According to ωB97M-V//r2SCAN+rVV10, the reaction N-H* + Hf(NMe2)4 → N-Hf(NMe2)3* + HNMe2 (Hf(NMe2)4 = tetrakis(dimethylamido)hafnium) at a full inhibitor layer of benzotriazole (bound by benzotriazole + NH2* → C6H4N3* + NH3; 3.4 per nm²), less one molecule per cell, on amorphous Si3N4 with 4.3 NH2 and 4.3 NH per nm² (1.16 nm² cell) (remark: not checked against measurements; its edge-sharing tetrahedra may be unusually reactive; one patch of a glass that a learned potential made; the slab has a lower form) has a transition-state energy (relative to the separated reactants) of 0.21 eV, an activation barrier (from the adsorbed state) of 1.46 eV, a shift of the transition-state energy by the inhibitor (inhibited less uninhibited surface, each at its best site) of 1.20 eV, a reaction energy (from the separated reactants to the adsorbed products) of -0.01 eV and a reaction energy (from the separated reactants to the separated products) of -0.45 eV.
According to rev-vdW-DF2//r2SCAN+rVV10, the reaction O-H* + Hf(MeCp)2Me2 → O-Hf(MeCp)2Me* + CH4 (Hf(MeCp)2Me2 = dimethylbis(methylcyclopentadienyl)hafnium) at a full inhibitor layer of acetic acid (bound by AcOH + OH* → C2H3O2* + H2O; 3.4 per nm²) on a-SiO$_{2}$ with a surface OH coverage of 4.1 per nm² (cell footprint 1.45 nm²) (remark: not checked against measurements; one patch of a glass that a learned potential made; the slab has a lower form) has a transition-state energy (relative to the separated reactants) of 0.82 eV, an activation barrier (from the adsorbed state) of 1.61 eV, a shift of the transition-state energy by the inhibitor (inhibited less uninhibited surface, each at its best site) of 1.27 eV and a reaction energy (from the separated reactants to the separated products) of -0.87 eV.
At the optB88-vdW//r2SCAN+rVV10 level, the reaction Ru(dmpd)2 → C14H21Ru* + H* (by C-H scission; Ru(dmpd)2 = bis(2,4-dimethylpentadienyl)ruthenium) at a full inhibitor layer of acetylacetone (enol) (bound by Hacac → C5H7O2* + ½ H2; 2.5 per nm²), less one molecule per cell, on bare Ru(0001) slab (cell footprint 1.57 nm²) (remark: not checked against measurements) shows a transition-state energy (relative to the separated reactants) of -0.11 eV, an activation barrier (from the adsorbed state) of 1.09 eV, a shift of the transition-state energy by the inhibitor (inhibited less uninhibited surface, each at its best site) of 2.49 eV and a reaction energy (from the separated reactants to the adsorbed products) of -0.73 eV.
According to rev-vdW-DF2//r2SCAN+rVV10, the reaction HfCp(NMe2)3 → Hf(C5H5)(NMe2)2* + NMe2* (HfCp(NMe2)3 = (cyclopentadienyl)tris(dimethylamido)hafnium) at a full inhibitor layer of pyrrole (bound by pyrrole → C4H4N* + ½ H2; 4.7 per nm²), less one molecule per cell, on bare W(110) (1.48 nm² cell) (remark: not checked against measurements; from a constrained structure, not a true saddle; the inhibitors move aside, over an unknown barrier) has a transition-state energy (relative to the separated reactants) of 1.71 eV, an activation barrier (from the adsorbed state) of 2.68 eV and a shift of the transition-state energy by the inhibitor (inhibited less uninhibited surface, each at its best site) of 4.09 eV.
At the r2SCAN+rVV10 level, the reaction Mo(MeCp)(CO)2(NO) → Mo(MeCp)(CO)(NO)* + CO (Mo(MeCp)(CO)2(NO) = dicarbonyl(methylcyclopentadienyl)(nitrosyl)molybdenum) at a full inhibitor layer of bis(dimethylamino)dimethylsilane (bound by SiMe2(NMe2)2 + H* → SiC4H12N* + C2H7N; 1.8 per nm²), less one molecule per cell, on a-Al$_{2}$O$_{3}$ with a surface OH coverage of 7.2 per nm² (cell footprint 1.11 nm²) (remark: not checked against measurements; an unconfirmed saddle; one patch of a glass that a learned potential made; the slab has a lower form) shows a transition-state energy (relative to the separated reactants) of 0.27 eV, an activation barrier (from the adsorbed state) of 1.34 eV and a shift of the transition-state energy by the inhibitor (inhibited less uninhibited surface, each at its best site) of 0.16 eV.